First-principles data

Formula, Symmetry, Method, Remark, Result
Mg2TaN3, Cmc21, DD-r²SCANH, -, calculated minimum direct band gap 5.004 eV
ZrVAs2, No. 186, DFT-PBEsol, not the ground state, stiffness matrix element C13 94.19 GPa; stiffness matrix element C33 203.4 GPa; stiffness matrix element C44 120.6 GPa; maximum spin magnetic moment on a single atom 0.891 μ_B; VRH Poisson's ratio 0.370